{"compound": "SrYZn2Ga2", "space_group": "C2/m", "method": "BLYP", "density of states N(E) averaged over approximately E_F ± 0.4 eV [states/eV per atom]": 0.394}